Calculated properties

According to DFT (PBEsol), Sn3Ge5Se8 (Cm) has a ρ of 5.996 g/cm^3, a ⟨d_NN⟩ of 2.728 angstrom, a unit-cell edge length a of 7.057 angstrom, a b lattice parameter of 4.016 angstrom, a cell parameter along the c axis of 26.49 angstrom and a β (conventional cell) of 94.62 deg.
According to DFT (r2SCAN), K2O (Pnma) has a ρ of 2.629 g/cm^3, a ⟨d_NN⟩ of 2.669 angstrom, a unit-cell edge length a of 6.829 angstrom, a b lattice parameter of 4.293 angstrom, a cell parameter along the c axis of 8.117 angstrom and a mean first-shell distance ⟨R⟩ for the K site of 2.730 angstrom. Measurements on K2O (cubic, Fm-3m) find a density of 2.32 g/cm³ (298 K).